Calculated properties

Within rev-vdW-DF2, the band of the antisymmetric Hf-O stretch of O bonded to three Hf (mixed with the Hf-F stretch of F bonded to Hf; skeletal bend at Hf bonded to F and five O; one mode per cell) on amorphous HfO₂ surface with 6.7 fluorine atoms per square nanometer (1.2 nm² supercell) (remark: such values missed their lab check in r2SCAN+rVV10; one small patch, and a learned potential made the glass) is found to have a harmonic wavenumber of 673 cm-1. Within r2SCAN+rVV10, the band of the O-H stretch of weakly hydrogen-bonded OH bonded to Si (one mode per cell) at the reacting site after the step O-H* + SiCl4 → O-SiCl3* + HCl on amorphous SiO₂ with 4.1 OH/nm² (1.5 nm² supercell) (remark: such values missed their lab check in r2SCAN+rVV10; one small patch, and a learned potential made the glass; the product may have lower forms) is found to have a harmonic wavenumber of 3711 cm-1 and a harmonic wavenumber with D in place of H of 2703 cm-1. The band of the rock of NH2 bonded to Si (3 modes per cell) at the reacting site after the step N-H* + Hf(MeCp)2Me(OMe) → N-Hf(MeCp)2(OMe)* + CH4 on β-Si₃N₄(0001) (NH₂: 6.0 nm⁻², NH: 6.0 nm⁻²) (1.5 nm² supercell) was studied in rev-vdW-DF2 (remark: such values missed their lab check in r2SCAN+rVV10; the product may have lower forms), where its harmonic wavenumber (intensity-weighted mean) equals 882 cm-1. Within r2SCAN+rVV10, the band of the antisymmetric Si-H stretch of SiH2 bonded to C and Si (one mode per cell) at the reacting site after the step SiH3CH3(g) → SiH2CH3* + H* (at an adatom and the nearest rest atom (bare Si and bare Si)) on clean Si(111)-2×2 with adatoms (1.5 nm² supercell) (remark: the product may have lower forms) is found to have a harmonic wavenumber of 2179 cm-1, an anharmonic wavenumber (Morse estimate) of 2100 cm-1 and a harmonic wavenumber with D in place of H of 1574 cm-1.